{"compound": "yttrium silver telluride (YAgTe2)", "space_group": "P212121", "method": "PET-OMat-S (machine-learned potential)", "remark": "without LO-TO splitting", "ω_max(Γ) [1/cm]": 177}
{"compound": "TaNb2Rh3", "space_group": "P4/mmm", "method": "SG4", "remark": "without LO-TO splitting", "ω_max(Γ) [1/cm]": 223}
{"compound": "Ga2BN2Sb", "space_group": "Cm", "method": "DFT-PBEsol", "remark": "without LO-TO splitting", "ω_max(Γ) [1/cm]": 1370}
{"compound": "Sb3ScSe2S2Te2", "space_group": "Cm", "method": "rVV10", "remark": "without LO-TO splitting", "ω_max(Γ) [1/cm]": 243}
{"compound": "AgNCO", "space_group": "R-3", "system": "at 4 GPa", "method": "DFT-PBEsol", "remark": "without LO-TO splitting", "ω_max(Γ) [1/cm]": 2171}
{"compound": "TiGeO4", "space_group": "Cmmm", "system": "-0.75% uniaxial strain along [001]", "method": "DFT (r2SCAN)", "remark": "without LO-TO splitting", "ω_max(Γ) [1/cm]": 828}
{"compound": "Li2SnGeSe2S2", "space_group": "Fmm2", "method": "DFT (r2SCAN)", "remark": "without LO-TO splitting", "ω_max(Γ) [1/cm]": 377}
{"compound": "AgInAu2", "space_group": "Pmm2", "method": "hybrid DFT (HSE06)", "remark": "without LO-TO splitting", "ω_max(Γ) [1/cm]": 142}